r2SCAN+rVV10 gives the etch step (*O)2(*S)SiF + H(g) → (*O)(*S)SiF• + *OH (H• breaking the Si-O back bond, from the O side; S in place of one of the site's O neighbours) on silanol-terminated alpha-cristobalite SiO2 (101) surface, 4.9 OH nm⁻², all single silanols (1.63 nm² slab cell) a Bader charge of the reacting O atom at the transition state of -1.56 e, a Bader charge of the reacting Si atom at the transition state of 2.90 e and a Bader charge of the reacting H atom at the transition state of 0.27 e. r2SCAN+rVV10 gives the reaction O-H* + MoCl5 → O-MoCl4* + HCl at a full inhibitor layer of acetic acid (bound by AcOH + OH* → C2H3O2* + H2O; 5.4 per nm²), less one molecule per cell, on OH-terminated amorphous Al2O3 (7.2 OH nm⁻²) (in-plane cell area 1.11 nm²) (remark: a surface atom is drawn up, over an unknown barrier; one patch of a glass that a learned potential made; the reference layer relaxed to a lower form; the slab has a lower form) a Bader charge of the reacting O atom at the transition state of -1.13 e, a Bader charge of the reacting H atom at the transition state of 0.50 e, a Bader charge of the reacting Mo atom at the transition state of 2.22 e and a Bader charge of the reacting Cl atom at the transition state of -0.53 e. r2SCAN+rVV10 gives the reaction C4H9S* → C4H8 + S* + H* at a full inhibitor layer of butanethiol (bound by BuSH + OH* → C4H9S* + H2O; 3.0 per nm²) on hydroxylated monoclinic ZrO2(-111), with 4.5 bridging OH per nm² (1.33 nm² cell) a Bader charge of the reacting O atom at the transition state of -1.33 e, a Bader charge of the reacting S atom at the transition state of -0.95 e and a Bader charge of the reacting H atom at the transition state of 0.56 e. r2SCAN+rVV10 gives the reaction EtOH → OEt* + H* (by O-H scission; EtOH = ethanol) on bare cobalt(0001) (in-plane cell area 0.84 nm²) a Bader charge of the reacting O atom at the transition state of -1.04 e and a Bader charge of the reacting H atom at the transition state of -0.01 e. r2SCAN+rVV10 predicts that the reaction Ru(EtCp)2 → C14H17Ru* + H* (by C-H scission; Ru(EtCp)2 = bis(ethylcyclopentadienyl)ruthenium) at a full inhibitor layer of acetic acid (bound by AcOH + OH* → C2H3O2* + H2O; 5.6 per nm²) on Cu native-oxide surrogate, Cu2O(100) with 5.6 bridging OH per square nanometer (in-plane cell area 1.43 nm²) (remark: other bonds change too) has a Bader charge of the reacting O atom at the transition state of -1.10 e, a Bader charge of the reacting Cu atom at the transition state of 1.00 e, a Bader charge of the reacting C atom at the transition state of -0.26 e and a Bader charge of the reacting H atom at the transition state of 0.43 e. r2SCAN+rVV10 predicts that the reaction O-H* + MoCl5 → O-MoCl4* + HCl at a full inhibitor layer of 3-hexyne (bound by hexyne + H* → C6H11*; 2.7 per nm²), less one molecule per cell, on OH-terminated amorphous TiO2 (4.1 OH nm⁻²) (in-plane cell area 1.46 nm²) (remark: an unconfirmed saddle; its electronic state is in doubt; one patch of a glass that a learned potential made) has a Bader charge of the reacting O atom at the transition state of -1.09 e, a Bader charge of the reacting H atom at the transition state of 0.52 e, a Bader charge of the reacting Mo atom at the transition state of 2.17 e and a Bader charge of the reacting Cl atom at the transition state of -0.52 e. r2SCAN+rVV10 gives the reaction O-H* + Ru(EtCp)2 → O-Ru(EtCp)* + EtCpH (Ru(EtCp)2 = bis(ethylcyclopentadienyl)ruthenium) at a full inhibitor layer of (dimethylamino)trimethylsilane (bound by SiMe3(NMe2) + H* → SiC3H9* + C2H7N; 2.5 per nm²) on disordered RuO2 layer on Ru(0001), with 3.8 OH per nm² (a model of ruthenium's native oxide) (in-plane cell area 1.57 nm²) (remark: a surface atom is drawn up, over an unknown barrier; an unconfirmed saddle; one patch of a glass that a learned potential made) a Bader charge of the reacting O atom at the transition state of -0.97 e, a Bader charge of the reacting H atom at the transition state of 0.39 e, a Bader charge of the reacting Ru atom at the transition state of 0.88 e and a Bader charge of the reacting C atom at the transition state of -0.14 e. r2SCAN+rVV10 predicts that the etch step *Hf + *OH + HCl(g) → *Hf-Cl + H2O(g) (HCl turning OH into H2O; once the site has reacted with 1 HCl) on bare a-HfO2 slab (1.19 nm² slab cell) (remark: one patch of a glass that a learned potential made) has a Bader charge of the reacting O atom at the transition state of -1.30 e, a Bader charge of the reacting Cl atom at the transition state of -0.58 e and a Bader charge of the reacting H atom at the transition state of 0.52 e. r2SCAN+rVV10 predicts that the reaction [CHO2]* + Ru(tmm)(CO)3 → [CHO2]Ru(tmm)(CO)2* + CO (Ru(tmm)(CO)3 = tricarbonyl(trimethylenemethane)ruthenium) at a full inhibitor layer of HCOOH (bound by HCOOH + NH2* → CHO2* + NH3; 4.3 per nm²), less one molecule per cell, on amorphous Si3N4 with 4.3 NH2 and 4.3 NH per nm² (1.16 nm² cell) (remark: one patch of a glass that a learned potential made; the slab has a lower form) has a Bader charge of the reacting O atom at the transition state of -1.22 e, a Bader charge of the reacting Ru atom at the transition state of 0.88 e and a Bader charge of the reacting C atom at the transition state of 1.14 e. r2SCAN+rVV10 gives the reaction O-H* + Ru(EtCp)2 → O-Ru(EtCp)* + EtCpH (Ru(EtCp)2 = bis(ethylcyclopentadienyl)ruthenium) at a full inhibitor layer of trimethoxy(propyl)silane (bound by Si(nPr)(OMe)3 + H* → SiC5H13O2* + CH4O; 1.6 per nm²) on amorphous Ta2O5 with 4.7 OH per nm² (1.27 nm² cell) (remark: an unconfirmed saddle; one patch of a glass that a learned potential made; the slab has a lower form) a Bader charge of the reacting O atom at the transition state of -1.11 e, a Bader charge of the reacting H atom at the transition state of 0.08 e, a Bader charge of the reacting Ru atom at the transition state of 0.81 e and a Bader charge of the reacting C atom at the transition state of -0.01 e. r2SCAN+rVV10 predicts that the etch step *IrO + *O → IrO2(g) (the Ir is an adatom, and takes O from the terrace) on Ir(111) with 8.8 O per nm² on its terrace (1.02 nm² cell) has a Bader charge of the reacting O atom at the transition state of -0.75 e.